DFT results

- Ti3Fe2Ni in No. 123: r2SCAN mean spins within spheres (Fe) 1.59 μB
- Sc5ZrAs6 in C2/m: r2SCAN interband ε2 (3 eV) 12, interband ε2 (5 eV) 9.3
- SrMgPd2Ga4 in No. 166: r2SCAN electrons per atom (filled shells, Pd 4d) 9.3, band centre from the Fermi level (filled shells, Pd 4d) -3.44 eV, electrons per atom (filled shells, Ga 4s) 1.3, band centre from the Fermi level (filled shells, Ga 4s) -6.19 eV, electrons per atom (filled shells, Ga 4p) 2.4, band centre from the Fermi level (filled shells, Ga 4p) -2.83 eV
- Ba3Mg3Sn8 in No. 71: r2SCAN mean Bader basin volume (Ba) 30.2 Å³, mean Bader basin volume (Mg) 11.7 Å³, mean Bader basin volume (Sn) 40.5 Å³
- K3Pb2NpSe6 in No. 12: r2SCAN+rVV10 mean Bader charge (K) 0.80 e, mean Bader charge (Pb) 0.97 e, mean Bader charge (Np) 1.91 e, mean Bader charge (Se) -1.04 e
- Ag5SbS4 in No. 71: r2SCAN shifted to the HSE06 gap refractive index at 589 nm (along a) 4.06, refractive index at 589 nm (along b) 3.82, refractive index at 589 nm (along c) 3.85
- TlMnAsI6 in No. 149: r2SCAN+U+rVV10 formation energy -0.5 eV per atom
- WMnAs2 in No. 31: r2SCAN mean Bader charge (W) 0.74 e, mean Bader charge (Mn) 0.80 e, mean Bader charge (As) -0.77 e
- Na3B7O12 in No. 2: r2SCAN distance to the next valence band 0.04 eV
- Ni7Zn6Ge2 in Fd-3m: r2SCAN colour CIELAB (L*) 76, colour CIELAB (a*) 4, colour CIELAB (b*) 13, colour CIELAB (C*) 13
- 2H-LiTaSe2: r2SCAN energy above hull 0.0 meV/atom, cohesive energy 4.80 eV/atom, density 7.97 g/cm³, formation energy with spin-orbit coupling -1.142 eV/atom
- Ca3Pd2Sn7 in Cmmm: r2SCAN volume 26 Å³ per atom